Calculated properties

At the RPBE level, boundary diffusion of Cu in hcp Ru along the (10-12)[1-210] symmetric tilt boundary (remark: the same calculation in r2SCAN missed its lab check) shows an E_segr vs the solute in its ground-state site in bulk Ru (<0 = bound) of -0.49 eV.